DFT results

S migration toward the Si-terminated (011) face of IrSi from below (axes b < a < c, 1.3 S atoms/nm², from its most stable site up to 2.15 Å deep to that on the surface) was studied in r2SCAN+rVV10 + harmonic transition-state theory on rescaled rev-vdW-DF2 geometries and vibrations (remark: not checked against measurements; metastable, as a structure with a displaced host atom lies over 1 eV lower; a whole plane shifted sideways, so it may depend on the slab's size; a lower route may have been missed; the saddle leads to a state with a displaced host atom), where its log₁₀(k/s⁻¹) at 200 °C equals 6.7, its log₁₀(k/s⁻¹) at 300 °C equals 7.8 and its log₁₀(k/s⁻¹) at 400 °C equals 8.6. outward diffusion of O at the Si/Ti-terminated Ti5Si3(0001) surface (2.1 O atoms/nm², from its most stable site up to 2.15 Å deep to that on the surface) was studied in BEEF-vdW + harmonic transition-state theory on rescaled rev-vdW-DF2 geometries and vibrations (remark: not checked against measurements), where its log₁₀(k/s⁻¹) at 200 °C equals -2.2, its log₁₀(k/s⁻¹) at 300 °C equals 0.4 and its log₁₀(k/s⁻¹) at 400 °C equals 2.2. Within RPBE + harmonic transition-state theory on rescaled rev-vdW-DF2 geometries and vibrations, N migration toward the Al-terminated (100) face of NiAl from below (least strongly bound atom of the N adlayer (4.5 nm⁻², 3 per cell), from its lowest-energy site within 2.15 Å below the surface to its lowest-energy adsorption site, other adatoms remaining on the surface) (remark: not checked against measurements; almost no barrier, so only a formal rate) is found to have a log₁₀(k/s⁻¹) at 200 °C of 12.9, a log₁₀(k/s⁻¹) at 300 °C of 12.9 and a log₁₀(k/s⁻¹) at 400 °C of 12.9. Within transition-state theory on r2SCAN+rVV10, the reaction Zn-O + CH3OH → Zn-OCH3 + H-O of one molecule with one Zn-O bond in a-InGaZnO4 (attack on Zn in one ZnO5 unit, breaking a representative 1.99 Å bond to O with 3 Zn and 1 Ga neighbors at 101°, 105° and 132° to that bond) (remark: not checked against measurements; a learned potential made the glass; other bonds change too; may be several orders of magnitude too high; the search is unsure in glasses with a metal; a higher saddle may lie on the way; no tunnelling or back reaction) is found to have a log₁₀ k (k in s⁻¹, from the reactant complex, 25 °C) of 7.3 and a lg r at 25 °C (reaction frequency r per bond in s⁻¹, gas uptake equilibrated at 1 bar) of -60.2. Within RPBE + harmonic transition-state theory on rescaled rev-vdW-DF2 geometries and vibrations, near-surface diffusion of S away from the bulk in Si/Ti-terminated TiSi(210) (axes b < c < a, 1.0 S atoms/nm², from its most stable site up to 2.15 Å deep to that on the surface) (remark: not checked against measurements; metastable, as a structure with a displaced host atom lies over 1 eV lower; the saddle leads to a state with a displaced host atom) is found to have a log₁₀(k/s⁻¹) at 200 °C of 10.5, a log₁₀(k/s⁻¹) at 300 °C of 11.0 and a log₁₀(k/s⁻¹) at 400 °C of 11.3. Within rev-vdW-DF2 + harmonic transition-state theory, C diffusing outward at the Ti(0001) surface (C areal density 1.9 nm⁻², from the energetically preferred site 2.15–4.3 Å below the surface to that in the top 2.15 Å) (remark: this method missed its lab check; magnetic, but relaxed without spin; a whole plane shifted sideways, so it may depend on the slab's size) is found to have a log₁₀(k/s⁻¹) at 200 °C of -3.9, a log₁₀(k/s⁻¹) at 300 °C of -0.9 and a log₁₀(k/s⁻¹) at 400 °C of 1.2. Within transition-state theory on r2SCAN+rVV10, the reaction B-N + CH3OH → B-OCH3 + H-N of one molecule with one B-N bond in Si28B24N54C8H10 model of amorphous SiBCN with 8 at.% hydrogen (scission of a representative 1.43 Å B–N bond, attacked B attached to 2 N and 1 C, leaving-group N to 2 B and 1 Si at 107° and 120° relative to the scissile bond) (remark: not checked against measurements; the glass is a bond-switching model; other bonds change too; this glass's gap and easiest reactions may be those of defects; may be several orders of magnitude too high; the highest of 2 saddles; the H passes by way of another atom; the attacked bond doesn't fully break; no tunnelling or back reaction) is found to have a log₁₀ k (k in s⁻¹, from the reactant complex, 25 °C) of -18.6 and a lg r at 25 °C (reaction frequency r per bond in s⁻¹, gas uptake equilibrated at 1 bar) of -18.6. Within transition-state theory on r2SCAN+rVV10, the reaction Te-O + NH3 → Te-NH2 + H-O of one molecule with one Te-O bond in amorphous TeO2 (at one 1.99 Å bond picked as typical, with the attacked Te bonded to 4 O, and the leaving O to 2 Te at an angle of 123° to the bond) (remark: not checked against measurements; a learned potential made the glass; other bonds change too; may be several orders of magnitude too high; includes the molecule's move from another atom, where it may react more easily; the attacked bond doesn't fully break; no tunnelling or back reaction) is found to have a log₁₀ k (k in s⁻¹, from the reactant complex, 25 °C) of -11.9. Within transition-state theory on r2SCAN+rVV10, the reaction Si-O + NH3 → Si-NH2 + H-O of one molecule with one Si-O bond in amorphous CaMgSi2O6 (at one 1.65 Å bond picked for a low product, with the attacked Si bonded to 4 O, and the leaving O to 1 Si and 2 Mg at angles of 113° and 125° to the bond) (remark: not checked against measurements; a learned potential made the glass; other bonds change too; the search is unsure in glasses with a metal; includes the molecule's move from another atom, where it may react more easily; no tunnelling or back reaction) is found to have a log₁₀ k (k in s⁻¹, from the reactant complex, 400 °C) of -4.5 and a log₁₀ k (k in s⁻¹, from the reactant complex, 900 °C) of 2.5. inward hopping of O at the Sc termination of ScSi(010) (axes c < a < b, 1.7 O atoms/nm², from its most stable site up to 2.15 Å deep to that 2.15 to 4.3 Å deep) was studied in rev-vdW-DF2 + harmonic transition-state theory (remark: not checked against measurements; run without spin, though it may be magnetic), where its log₁₀(k/s⁻¹) at 200 °C equals 9.3, its log₁₀(k/s⁻¹) at 300 °C equals 10.0 and its log₁₀(k/s⁻¹) at 400 °C equals 10.4. Within transition-state theory on r2SCAN+rVV10, the reaction Al-O + H2 → Al-H + H-O of one molecule with one Al-O bond in amorphous Al3O3N (at one 1.78 Å bond picked for a low product, with the attacked Al bonded to 4 O and 1 N, and the leaving O to 3 Al at angles of 131° and 134° to the bond) (remark: not checked against measurements; a learned potential made the glass; other bonds change too; may be several orders of magnitude too high; the search is unsure in glasses with a metal; rough, as the saddle's unstable mode wasn't resolved; the attacked bond doesn't fully break; no tunnelling or back reaction) is found to have a log₁₀ k (k in s⁻¹, from the reactant complex, 25 °C) of -3.9 and a lg r at 25 °C (reaction frequency r per bond in s⁻¹, gas uptake equilibrated at 1 bar) of -24.4. O migration toward the Si-terminated (021) face of ZrSi2 from below (axes c < a < b, 1.6 O atoms/nm², from the most stable site within 2.58 Å below the surface to the most stable surface site) was studied in BEEF-vdW + harmonic transition-state theory on rescaled rev-vdW-DF2 geometries and vibrations (remark: not checked against measurements; a lower route may have been missed), where its log₁₀(k/s⁻¹) at 200 °C equals 3.6, its log₁₀(k/s⁻¹) at 300 °C equals 5.3 and its log₁₀(k/s⁻¹) at 400 °C equals 6.4. Within rev-vdW-DF2 + harmonic transition-state theory, P migration toward the Si-terminated (011) face of PtSi from below (axes b < a < c, 1.3 P atoms/nm², from its most stable site up to 2.37 Å deep to that on the surface) (remark: not checked against measurements; metastable, as a structure with a displaced host atom lies over 1 eV lower; the saddle leads to a state with a displaced host atom) is found to have a log₁₀(k/s⁻¹) at 200 °C of 10.7, a log₁₀(k/s⁻¹) at 300 °C of 11.1 and a log₁₀(k/s⁻¹) at 400 °C of 11.3. inward diffusion of C at the Mo(111) surface (1.9 C atoms/nm², from its most stable site up to 2.15 Å deep to that 2.15 to 4.3 Å deep) was studied in RPBE + harmonic transition-state theory on rescaled rev-vdW-DF2 geometries and vibrations (remark: the same calculation in rev-vdW-DF2 missed its lab check), where its log₁₀(k/s⁻¹) at 200 °C equals -4.5, its log₁₀(k/s⁻¹) at 300 °C equals -1.4 and its log₁₀(k/s⁻¹) at 400 °C equals 0.7. B diffusing outward at the Ru(10-10) surface (B coverage 1.4 nm⁻², lowest-energy subsurface site (depth ≤ 2.15 Å) → lowest-energy adsorption site) was studied in RPBE + harmonic transition-state theory on rescaled rev-vdW-DF2 geometries and vibrations (remark: not checked against measurements; a host atom moved far off its site), where its log₁₀(k/s⁻¹) at 200 °C equals 4.4, its log₁₀(k/s⁻¹) at 300 °C equals 5.9 and its log₁₀(k/s⁻¹) at 400 °C equals 7.0. Cl diffusion into the Al/Ru-terminated RuAl(110) surface (areal density 1.3 Cl nm⁻², inward hop from the lowest-energy on-surface site to the lowest-energy site between 2.15 and 4.3 Å deep) was studied in rev-vdW-DF2 + harmonic transition-state theory (remark: not checked against measurements; the saddle leads to a state with a displaced host atom), where its log₁₀(k/s⁻¹) at 200 °C equals -56.0, its log₁₀(k/s⁻¹) at 300 °C equals -44.2 and its log₁₀(k/s⁻¹) at 400 °C equals -35.8.